Calculated properties

1. gaseous Mo(C4H6), name: (butadiene)molybdenum: ωB97M-V//ωB97X-D3(BJ) (remark: a ground state's spin is unsure) ΔE_elec (quintet − triplet) 0.01 eV